First-principles data

KCNSe(010) slab in P2₁/c, No. 14, 3.7 Å film
functional: HSE
theoretical smallest direct gap: 4.464 eV

ReSeTe, sheet
functional: HSE12s+SOC
ionization potential: 5.25 eV

LaPtSb in P6₃mc, No. 186, neutral V_{La} center, 24-atom cell, from the pure elements
functional: LDA
remark: doubtful: it includes the strain energy of another functional's geometry
formation energy: 4.67 eV

La₂Sc₃(11-20) slab in R-3m, No. 166, 3.4 Å film
functional: HSEsol
work function: 2.75 eV

indium monosulfide (InS), Ge_{In} center in a sheet, 1 in 18
functional: HSE12s
theoretical widest gap near the Fermi level: 1.784 eV
largest spin moment on one atom: 0.123 μB

Zr₄Co₇Ge₆ in Im-3m, No. 229, Pb_{Ge} center, 1 in 12
functional: GGA-PBEsol
density of states within about 0.4 eV of the Fermi level: 0.581 states/eV per atom

Rb₂AcOsO₆ in Fm-3m, No. 225, Sr_{Rb} center, 1 in 8
functional: r²SCAN
remark: doubtful
substitution energy: -2.29 eV

BaPdGeSi₂ in I4mm, No. 107
functional: rev-vdW-DF2
lowest optical phonon at the zone centre (negative if imaginary): 109.0 cm⁻¹

Ti2W3 in R-3m, (0001) surface, 4.6 Å film
functional: GGA-PBEsol
surface energy: 2.66 J/m2

Ta₂Nb₂CrN₅(110) slab in I4mm, No. 107, 6.5 Å film
functional: BEEF-vdW
remark: not the ground state
magnetic moment: 0.30 μB/atom

Mg₂PtSn(110) slab in P4/mmm, No. 123, 4.4 Å film
functional: vdW-DF2
remark: doubtful
work function: 4.24 eV

Sr₂Au₄AgSn₃ in P-4m2, No. 115, neutral V_{Au} center (site 1 of 3), 30-atom cell, from the pure elements
functional: GGA-PBEsol
formation energy: 0.79 eV